Simulation summary

With r2SCAN+rVV10, we obtain for the silver niobium bromide AgNbBr6 (R-3, rhombohedral) a Br EFG Vzz of 19.98 10²¹ V/m², a ηQ(Br) of 0.33, a ⁷⁹Br NQR frequency of 75.9 MHz and a ⁷⁹Br nuclear quadrupole coupling constant of 149.2 MHz.

With r2SCAN+rVV10, from the Fermi surface, we obtain for Zr5RuSn2 (I4/mcm) an average plasma frequency of 2.40 eV.

With r2SCAN+rVV10, we obtain for Pr3HfSb5 (P63/mcm) (remark: 4f moments left out) a magnetization M of 0.00 μB per atom.

With r2SCAN+rVV10, we obtain for Na2PdCl4 (Cmmm) a magnetization M of 0.00 μB per atom.